Computed values

MgVF6 (space group P-1) was studied in r²SCAN+U, where its first moment of the normalized magnesium partial phonon density of states equals 330 cm-1, its first moment of the normalized vanadium partial phonon density of states equals 377 cm-1 and its first moment of the normalized fluorine partial phonon density of states equals 304 cm-1. CaBi(BO$_{3}$)$_{2}$ (space group R-3) was studied in r2SCAN meta-GGA, where its centroid of the phonon DOS equals 475 cm-1, its Debye temperature from the first moment of the phonon density of states equals 911 K, its maximum phonon gap equals 275 cm-1, its zero-point energy equals 88.3 meV/atom and its c$_{v}$ at 298 K equals 0.458 J/g·K. Within r²SCAN+U, KTl2UI6 (space group No. 146) is found to have a first moment of the normalized potassium partial phonon density of states of 96 cm-1, a first moment of the normalized thallium partial phonon density of states of 37 cm-1, a first moment of the normalized uranium partial phonon density of states of 76 cm-1 and a first moment of the normalized iodine partial phonon density of states of 59 cm-1. zinc gallium chromium sulfide (Zn$_{3}$GaCr$_{8}$S$_{16}$) (space group R3m) was studied in r2SCAN meta-GGA, where its first moment of the normalized zinc partial phonon density of states equals 149 cm-1, its first moment of the normalized gallium partial phonon density of states equals 171 cm-1, its first moment of the normalized chromium partial phonon density of states equals 237 cm-1 and its first moment of the normalized sulfur partial phonon density of states equals 276 cm-1. SrYCuTe2Se (space group #63) was studied in r²SCAN+rVV10, where its first moment of the normalized strontium partial phonon density of states equals 97 cm-1, its first moment of the normalized yttrium partial phonon density of states equals 137 cm-1, its first moment of the normalized copper partial phonon density of states equals 103 cm-1, its first moment of the normalized tellurium partial phonon density of states equals 104 cm-1 and its first moment of the normalized selenium partial phonon density of states equals 141 cm-1. Within r2SCAN meta-GGA, NbRh3 (space group Pm-3m) is found to have a first moment of the normalized niobium partial phonon density of states of 166 cm-1 and a first moment of the normalized rhodium partial phonon density of states of 174 cm-1. MgMn(SeO$_{4}$)$_{2}$ (space group I-4m2) was studied in r²SCAN+U, where its first moment of the normalized magnesium partial phonon density of states equals 204 cm-1, its first moment of the normalized manganese partial phonon density of states equals 174 cm-1, its first moment of the normalized selenium partial phonon density of states equals 341 cm-1 and its first moment of the normalized oxygen partial phonon density of states equals 444 cm-1. Within r²SCAN+U+rVV10, nickel cobalt oxide (NiCo$_{3}$O$_{8}$) (space group R-3m) is found to have a first moment of the normalized nickel partial phonon density of states of 375 cm-1, a first moment of the normalized cobalt partial phonon density of states of 350 cm-1 and a first moment of the normalized oxygen partial phonon density of states of 515 cm-1. Within r²SCAN+U, manganese iron oxide (MnFe$_{3}$O$_{5}$) (space group Cmcm) is found to have a first moment of the normalized manganese partial phonon density of states of 173 cm-1, a first moment of the normalized iron partial phonon density of states of 229 cm-1 and a first moment of the normalized oxygen partial phonon density of states of 405 cm-1. Within r²SCAN+rVV10, YAsTe (space group Pnma) is found to have a first moment of the normalized yttrium partial phonon density of states of 143 cm-1, a first moment of the normalized arsenic partial phonon density of states of 150 cm-1 and a first moment of the normalized tellurium partial phonon density of states of 113 cm-1. CuGeS$_{3}$ (space group P2$_{1}$/m) was studied in r²SCAN+rVV10, where its first moment of the normalized copper partial phonon density of states equals 150 cm-1, its first moment of the normalized germanium partial phonon density of states equals 202 cm-1 and its first moment of the normalized sulfur partial phonon density of states equals 248 cm-1. Within r2SCAN meta-GGA, NbNiSi (space group Pnma) is found to have a first moment of the normalized niobium partial phonon density of states of 188 cm-1, a first moment of the normalized nickel partial phonon density of states of 204 cm-1 and a first moment of the normalized silicon partial phonon density of states of 358 cm-1. Heusler LaCu$_{2}$In was studied in r2SCAN meta-GGA, where its first moment of the normalized lanthanum partial phonon density of states equals 117 cm-1, its first moment of the normalized copper partial phonon density of states equals 85 cm-1 and its first moment of the normalized indium partial phonon density of states equals 98 cm-1. zinc nickel oxide (ZnNi$_{4}$O$_{5}$) (space group C2/m) was studied in r²SCAN+U, where its first moment of the normalized zinc partial phonon density of states equals 182 cm-1, its first moment of the normalized nickel partial phonon density of states equals 229 cm-1 and its first moment of the normalized oxygen partial phonon density of states equals 407 cm-1. Within r2SCAN meta-GGA, MgAl$_{2}$GeN$_{4}$ (space group I-42m) is found to have a first moment of the normalized magnesium partial phonon density of states of 359 cm-1, a first moment of the normalized aluminum partial phonon density of states of 428 cm-1, a first moment of the normalized germanium partial phonon density of states of 283 cm-1 and a first moment of the normalized nitrogen partial phonon density of states of 604 cm-1. scandium iridium oxide (Sc$_{2}$IrO$_{6}$) (space group P4$_{2}$/mnm) was studied in r2SCAN meta-GGA, where its centroid of the phonon DOS equals 372 cm-1, its Debye temperature from the first moment of the phonon density of states equals 713 K, its maximum phonon gap equals 0 cm-1, its zero-point energy equals 69.2 meV/atom and its c$_{v}$ at 298 K equals 0.448 J/g·K. Within r²SCAN+rVV10, hafnium telluride (HfTe$_{5}$) (space group Cmcm) is found to have a first moment of the normalized hafnium partial phonon density of states of 120 cm-1 and a first moment of the normalized tellurium partial phonon density of states of 101 cm-1. strontium iridium boride (SrIr$_{2}$B$_{2}$) (space group Fddd) was studied in r2SCAN meta-GGA, where its first moment of the normalized strontium partial phonon density of states equals 132 cm-1, its first moment of the normalized iridium partial phonon density of states equals 149 cm-1 and its first moment of the normalized boron partial phonon density of states equals 530 cm-1. L10 TiGa was studied in r2SCAN meta-GGA, where its first moment of the normalized titanium partial phonon density of states equals 226 cm-1 and its first moment of the normalized gallium partial phonon density of states equals 165 cm-1. CaMoSbO$_{6}$ (space group C2/c) was studied in r²SCAN+U, where its first moment of the normalized calcium partial phonon density of states equals 188 cm-1, its first moment of the normalized molybdenum partial phonon density of states equals 248 cm-1, its first moment of the normalized antimony partial phonon density of states equals 224 cm-1 and its first moment of the normalized oxygen partial phonon density of states equals 447 cm-1. Within r2SCAN meta-GGA, AuSbO4 (space group Cc) is found to have a first moment of the normalized gold partial phonon density of states of 158 cm-1, a first moment of the normalized antimony partial phonon density of states of 222 cm-1 and a first moment of the normalized oxygen partial phonon density of states of 453 cm-1. Within r2SCAN meta-GGA, LaNi (space group Cmcm) is found to have a first moment of the normalized lanthanum partial phonon density of states of 81 cm-1 and a first moment of the normalized nickel partial phonon density of states of 97 cm-1. Within r2SCAN meta-GGA, praseodymium copper oxide (Pr$_{2}$Cu$_{2}$O$_{5}$) (space group Pbam) is found to have a first moment of the normalized praseodymium partial phonon density of states of 131 cm-1, a first moment of the normalized copper partial phonon density of states of 229 cm-1 and a first moment of the normalized oxygen partial phonon density of states of 373 cm-1. Within r²SCAN+U, potassium uranium molybdenum oxide (K$_{4}$U$_{3}$MoO$_{12}$) (space group I4/mmm) is found to have a centroid of the phonon DOS of 261 cm-1, a Debye temperature from the first moment of the phonon density of states of 501 K, a maximum phonon gap of 0 cm-1, a zero-point energy of 48.5 meV/atom and a c$_{v}$ at 298 K of 0.368 J/g·K. manganese tantalum oxide (Mn$_{2}$Ta$_{2}$O$_{7}$) (space group C2/m) was studied in r²SCAN+U, where its first moment of the normalized manganese partial phonon density of states equals 182 cm-1, its first moment of the normalized tantalum partial phonon density of states equals 189 cm-1 and its first moment of the normalized oxygen partial phonon density of states equals 429 cm-1. ErBO3 (space group C2/c) was studied in r2SCAN meta-GGA, where its first moment of the normalized erbium partial phonon density of states equals 139 cm-1, its first moment of the normalized boron partial phonon density of states equals 839 cm-1 and its first moment of the normalized oxygen partial phonon density of states equals 525 cm-1. Within r²SCAN+rVV10, vanadium chloride (VCl$_{5}$) (space group P-1) is found to have a first moment of the normalized vanadium partial phonon density of states of 253 cm-1 and a first moment of the normalized chlorine partial phonon density of states of 185 cm-1. Within r2SCAN meta-GGA, La2MgRuO6 (space group R-3) is found to have a first moment of the normalized lanthanum partial phonon density of states of 119 cm-1, a first moment of the normalized magnesium partial phonon density of states of 357 cm-1, a first moment of the normalized ruthenium partial phonon density of states of 263 cm-1 and a first moment of the normalized oxygen partial phonon density of states of 387 cm-1. the Mn-Fe compound MnFe$_{7}$ (space group I4/mmm) was studied in r2SCAN meta-GGA, where its first moment of the normalized manganese partial phonon density of states equals 202 cm-1 and its first moment of the normalized iron partial phonon density of states equals 201 cm-1. Within r2SCAN meta-GGA, strontium silver fluoride (SrAgF$_{4}$) (space group I4/mcm) is found to have a first moment of the normalized silver partial phonon density of states of 147 cm-1, a first moment of the normalized strontium partial phonon density of states of 146 cm-1 and a first moment of the normalized fluorine partial phonon density of states of 255 cm-1. Within r2SCAN meta-GGA, MoB3 (space group R-3m) is found to have a first moment of the normalized molybdenum partial phonon density of states of 239 cm-1 and a first moment of the normalized boron partial phonon density of states of 658 cm-1. Within r2SCAN meta-GGA, magnesium zirconium platinum antimonide (MgZrPt$_{2}$Sb$_{2}$) (space group I-42d) is found to have a first moment of the normalized magnesium partial phonon density of states of 224 cm-1, a first moment of the normalized zirconium partial phonon density of states of 190 cm-1, a first moment of the normalized platinum partial phonon density of states of 107 cm-1 and a first moment of the normalized antimony partial phonon density of states of 144 cm-1.